DFT results

TASK on r2SCAN geometries predicts that GaN:S (P6_3mc, N_S = 6.1×10²⁰ cm⁻³, substitutional on 1.39% of the N sublattice) (periodic array of neutral dopants, at the undoped r2SCAN lattice, no spin-orbit coupling) (remark: not checked against measurements) has a number of free electrons per dopant atom of 1.
r²SCAN gives ZnO:In (P6_3mc, N_In = 5.9×10²⁰ cm⁻³, substitutional on 1.39% of the Zn sublattice) (periodic array of neutral dopants, at the undoped r2SCAN lattice, no spin-orbit coupling) (remark: not checked against measurements) a number of free electrons per dopant atom of 1.
LAK on r2SCAN geometries gives Sn-doped GaAs (F-43m, 6.25% of Ga sites substituted, 1.4×10²¹ cm⁻³) (periodic array of neutral dopants, at the undoped r2SCAN lattice, no spin-orbit coupling) (remark: not checked against measurements) a number of free electrons per dopant atom of 1.
HSE06 on r2SCAN geometries predicts that P-doped SiGe (F-43m, 6.25% of Ge sites substituted, 1.5×10²¹ cm⁻³) (ordered alloy, periodic array of neutral dopants, at the undoped r2SCAN lattice, no spin-orbit coupling) (remark: not checked against measurements) has a number of free electrons per dopant atom of 1 and a calculated bandgap of the undoped material of 1.091 eV.
LAK on r2SCAN geometries gives ZnO (P63mc) with In on 2.78% of the Zn sites (1.2×10²¹ cm⁻³) (periodic array of neutral dopants, at the undoped r2SCAN lattice, no spin-orbit coupling) (remark: not checked against measurements) a number of free electrons per dopant atom of 1.
LAK on r2SCAN geometries predicts that InP (space group F-43m) doped with 7.3×10²⁰ cm⁻³ Se occupying 3.7% of the P sublattice (periodic array of neutral dopants, at the undoped r2SCAN+rVV10 lattice, no spin-orbit coupling) (remark: not checked against measurements) has a number of free electrons per dopant atom of 1.
HSE06 on r2SCAN geometries gives As-doped Si (Fd-3m, 7.7×10²⁰ cm⁻³, 1.56 at.% substitutional As) (periodic array of neutral dopants, at the undoped r2SCAN lattice, no spin-orbit coupling) (remark: not checked against measurements) a number of free electrons per dopant atom of 1 and a calculated bandgap of the undoped material of 1.142 eV.
r²SCAN predicts that InGaZnO4 (R3m) with Ce on 25% of the In sites (3.1×10²¹ cm⁻³) (crystal with Ga and Zn in separate layers, periodic array of neutral dopants, at the undoped r2SCAN lattice, no spin-orbit coupling) (remark: not checked against measurements; one dopant per cell can't show mixed charge states; dopant states pin the Fermi level, so the carrier count is an estimate) has a number of free electrons per dopant atom of 0.21.
r²SCAN gives Si<sub>3</sub>Ge:As (P-4m2, [As] = 1.9×10²⁰ cm⁻³, 1.56% of Ge sites) (ordered alloy, periodic array of neutral dopants, at the undoped r2SCAN lattice, no spin-orbit coupling) (remark: not checked against measurements) a number of free electrons per dopant atom of 1.
r²SCAN gives Ge-doped InAs (F-43m, 6.25% of In sites substituted, 1.1×10²¹ cm⁻³) (periodic array of neutral dopants, at the undoped r2SCAN+rVV10 lattice, no spin-orbit coupling) (remark: not checked against measurements) a number of free electrons per dopant atom of 1.
HSE06 on r2SCAN geometries predicts that 4H-SiC (P63mc) with N on 1.56% of the C sites (7.6×10²⁰ cm⁻³) (periodic array of neutral dopants, site beside 4 Si (quasi-cubic), at the undoped r2SCAN lattice, site symmetry 3m, no spin-orbit coupling) (remark: not checked against measurements; another form is close in energy, and other methods may prefer it) has a number of free electrons per dopant atom of 1.
TASK on r2SCAN geometries gives Sb-doped Ge (Fd-3m, 8.1×10²⁰ cm⁻³, 1.85 at.% substitutional Sb) (periodic array of neutral dopants, at the undoped r2SCAN lattice, no spin-orbit coupling, conduction band edge taken at L) (remark: not checked against measurements) a number of free electrons per dopant atom of 1.
r²SCAN gives InAs (space group F-43m) doped with 2.8×10²⁰ cm⁻³ Se occupying 1.56% of the As sublattice (periodic array of neutral dopants, at the undoped r2SCAN+rVV10 lattice, no spin-orbit coupling) (remark: not checked against measurements) a number of free electrons per dopant atom of 1.
HSE06 on r2SCAN geometries predicts that β-Ga2O3 (C2/m) with Si on 4.17% of the Ga sites (1.6×10²¹ cm⁻³) (periodic array of neutral dopants, site beside 4 O, at the undoped r2SCAN lattice, site symmetry m, no spin-orbit coupling) (remark: not checked against measurements) has a number of free electrons per dopant atom of 1 and a calculated bandgap of the undoped material of 4.149 eV.
TASK on r2SCAN geometries predicts that In<sub>2</sub>O<sub>3</sub> in the Ia-3 structure with 3.12% substitution of In by W (9.5×10²⁰ cm⁻³) (periodic array of neutral dopants, site beside 6 O, at the undoped r2SCAN lattice, site symmetry 2, no spin-orbit coupling) (remark: not checked against measurements; another form is close in energy, and other methods may prefer it; one dopant per cell can't show mixed charge states) has a number of free electrons per dopant atom of 1.
HSE06 on r2SCAN geometries gives InP (F-43m) with Te on 3.12% of the P sites (6.1×10²⁰ cm⁻³) (periodic array of neutral dopants, at the undoped r2SCAN+rVV10 lattice, no spin-orbit coupling) (remark: not checked against measurements) a number of free electrons per dopant atom of 1 and a calculated bandgap of the undoped material of 1.393 eV.
r²SCAN gives ZnO:Al (P6_3mc, N_Al = 5.9×10²⁰ cm⁻³, substitutional on 1.39% of the Zn sublattice) (periodic array of neutral dopants, at the undoped r2SCAN lattice, no spin-orbit coupling) (remark: not checked against measurements) a number of free electrons per dopant atom of 1.
r²SCAN predicts that 3C-SiC:Te (F-43m, [Te] = 3.0×10²¹ cm⁻³, 6.25% of C sites) (periodic array of neutral dopants, at the undoped r2SCAN lattice, no spin-orbit coupling) (remark: not checked against measurements) has a number of free electrons per dopant atom of 2.
LAK on r2SCAN geometries predicts that bulk ZnO (P63mc) in which fluorine occupies 2.78% of the oxygen positions (impurity density 1.2×10²¹ cm⁻³) (periodic array of neutral dopants, at the undoped r2SCAN lattice, no spin-orbit coupling) (remark: not checked against measurements) has a number of free electrons per dopant atom of 1.
LAK on r2SCAN geometries gives ZnO:Al (P6_3mc, N_Al = 8.8×10²⁰ cm⁻³, substitutional on 2.08% of the Zn sublattice) (periodic array of neutral dopants, at the undoped r2SCAN lattice, no spin-orbit coupling) (remark: not checked against measurements) a number of free electrons per dopant atom of 1.
TASK on r2SCAN geometries predicts that rhombohedral InGaZnO<sub>4</sub> (R3m) with Sn substituting for 25% of the In (3.1×10²¹ dopants per cm³) (crystal with Ga and Zn in separate layers, periodic array of neutral dopants, at the undoped r2SCAN lattice, no spin-orbit coupling) (remark: not checked against measurements) has a number of free electrons per dopant atom of 1.
r²SCAN gives Bi-doped SiGe (F-43m, 6.25% of Ge sites substituted, 1.5×10²¹ cm⁻³) (ordered alloy, periodic array of neutral dopants, at the undoped r2SCAN lattice, no spin-orbit coupling) (remark: not checked against measurements) a number of free electrons per dopant atom of 1.
r²SCAN predicts that P-4m2 Si<sub>3</sub>Ge doped with 1.5×10²¹ cm⁻³ As (12.5% of the Ge sites) (ordered alloy, periodic array of neutral dopants, at the undoped r2SCAN lattice, no spin-orbit coupling) (remark: not checked against measurements) has a number of free electrons per dopant atom of 1.
HSE06 on r2SCAN geometries gives SnO2 (P42/mnm) with Sb on 6.25% of the Sn sites (1.7×10²¹ cm⁻³) (periodic array of neutral dopants, at the undoped r2SCAN lattice, no spin-orbit coupling) (remark: not checked against measurements) a number of free electrons per dopant atom of 1 and a calculated bandgap of the undoped material of 2.827 eV.